First-principles data

1. the aqueous cleavage of the Si-N bond of Si(NHSiH3)(OSiH3)(OH)-NHSiH3 (a cluster model of silicon oxynitride) by OH⁻, 3 further explicit waters, etchant at 1 mol/L, associative path: ωB97M-V/SMD//B3LYP-D4 (remark: this method missed its lab check) reactant complex (RC) electronic energy relative to infinitely separated reactants -79.0 kJ/mol, ΔE_elec of TS1 (Si-O formation) vs. separated reactants -31.7 kJ/mol, electronic energy of formation of the first intermediate (adduct) from the isolated reactants -86.3 kJ/mol, TS2 electronic energy (H transfer, vs. free reactants) -39.8 kJ/mol, INT2 (adduct) electronic energy relative to infinitely separated reactants -56.5 kJ/mol, relative electronic energy of TS3 (Si-N scission, separated reactants set to zero) -52.0 kJ/mol
2. aqueous cleavage of the Si-C bond of Si(OH)3-C≡CH (a cluster model of a low-k film, as made or after a plasma) by OH⁻, with 3 extra explicit water molecules and 1 M etchant, via an associative route: ωB97M-V/SMD//B3LYP-D4 (remark: this method missed its lab check) reactant complex (RC) electronic energy relative to infinitely separated reactants -92.2 kJ/mol, E_elec rel. to isolated reactants (TS1, Si-O formation/H transfer) -43.6 kJ/mol, electronic energy change on forming the intermediate adduct from the isolated reactants -89.0 kJ/mol, electronic energy of TS2 (Si-C bond cleavage and H transfer) relative to the separated reactants -63.0 kJ/mol, relative electronic energy of the product complex (separated reactants set to zero) -137.2 kJ/mol
3. aqueous Ge-H bond oxidation with AcOOH as the oxidant in the Ge(SiH3)3-H cluster used to model SiGe, +3 explicit H2O, 1 M etchant, 1-step oxidation: ωB97M-V/SMD//B3LYP-D4 (remark: this method missed its lab check) reactant complex (RC) electronic energy relative to infinitely separated reactants -31.7 kJ/mol, relative electronic energy of the product complex (separated reactants set to zero) -389.0 kJ/mol
4. Si(CH3)2(OH)–OSiH3 + HF2⁻(aq) (Si–O cleavage, low-k SiCOH cluster model), with 3 extra explicit water molecules and 1 M etchant, via an associative route: ωB97M-V/SMD//B3LYP-D4 (remark: this method missed its lab check) reactant complex (RC) electronic energy relative to infinitely separated reactants -42.7 kJ/mol, ΔE_elec of TS1 (Si-F formation) vs. separated reactants 8.4 kJ/mol, electronic energy change on forming the intermediate adduct from the isolated reactants -5.8 kJ/mol, electronic energy of TS2 (Si-O bond cleavage and H transfer) relative to the separated reactants -3.3 kJ/mol, relative electronic energy of the product complex (separated reactants set to zero) -45.4 kJ/mol